First-principles data

With LDA, we obtain for AuCu3-type LaSn3 (under uniaxial strain of +1.5% in the [001] direction) a minimum optical phonon frequency ω_min at the Γ point (imaginary modes negative) of 46.92 cm^-1.
With PBEsol, we obtain for Cd2Zn6S6TeSe (Pm) ((100) plane strained biaxially by +1%) a cell length a of 6.786 Å, a lattice parameter b of 3.993 Å, a unit-cell parameter c of 13.35 Å, a mass density of 4.736 g cm⁻³, a mean nearest-neighbor separation of 2.382 Å and a minimum first-shell coordination distance d_min of Te of 2.554 Å.
With PBEsol, we obtain for Ga2AlAsSb2 (P3m1) (+0.5% biaxial strain in the (0001) plane) an out-of-plane strain ε_⊥ for the (0001) orientation of -0.259 %.
With PBE, we obtain for Sc2O2Te (I4/mmm) an average volume per atom of 16.4 Å³/atom.
Calculations on Zr2Nb4C3N3 (P3m1) with vdW-DF yield a calculated band-gap energy of 0.00 eV.
Calculations on CdHgO2 (cadmium mercury oxide) (P4/mmm) (ε_biax = +2.4% in the (001) plane, all other strains zero) with PBE+D3(BJ) yield a calculated band-gap energy of 0.00 eV.
Calculations on WMo2N3 (tungsten molybdenum nitride) (Cm) with PET-OMAD-S (machine-learned potential) yield a Hill shear modulus of 205.1 GPa, a Hill Young's modulus E_H of 515.9 GPa, an energy measured from that of the C2/m ordering with an unlike-pair fraction of 50% of 1.073 meV atom⁻¹, a polycrystalline Poisson's ratio ν (Hill average) of 0.258, a longitudinal wave velocity of the polycrystalline aggregate of 7.313 km s⁻¹ and an aggregate shear-wave velocity V_S of 4.179 km s⁻¹.
Calculations on WC-type VN (under uniaxial strain of +3% in the [1-100] direction) with PBEsol yield a density of electronic states g(E) within roughly 0.2 eV on either side of the Fermi level of 0.166 states/eV per atom, an E_strained − E_unstrained of 13.18 meV atom⁻¹ and a uniaxial tensile stress (negative in compression) of 16.94 GPa.
With PBE+U, we obtain for ScCrO3 (scandium chromium oxide) (R3c) an average volume per atom of 11.0 Å³/atom.
Calculations on ZnSe (zinc selenide) (P4/nmm) ((001) plane strained biaxially by +3%) with GW (G₀W₀@LDA) yield a calculated direct gap E_g,dir of 1.857 eV. In the lab, unstrained ZnSe (sphalerite, F-43m) shows a band gap of 2.58 eV (at Γ).
Calculations on Heusler MnCo2Si (Fm-3m) with r2SCAN yield a density of electronic states g(E) within roughly 0.2 eV on either side of the Fermi level of 0.275 states/eV per atom, a Fermi velocity averaged over the Fermi surface of 5.768 10⁵ m/s, a near-E_F spin polarization of 99.75 % and a highest spin magnetic moment among all atomic sites of 3.050 μB. When it is measured, the ordered moment is 3.57 μB (Heusler, for Mn).
Calculations on β-Nb2N (P-31m) (ε_biax = +2.4% in the (0001) plane, all other strains zero) with LDA yield a density of electronic states g(E) within roughly 0.2 eV on either side of the Fermi level of 0.417 states/eV per atom.